Computed values

| Crystal | Symmetry | System | Method | DOS within ~0.2 eV of EF [states/eV per atom] |
|---|---|---|---|---|
| Rh3Si | I4/mcm, tetragonal | (1 0 1) facet, 10.8 Å slab | GGA-PBEsol | 0.948 |
| AgCu3 | - | (110) film, about 8 Å thick ({100} on the underlying cubic axes), with In for the outermost Ag | HSE | 0.294 |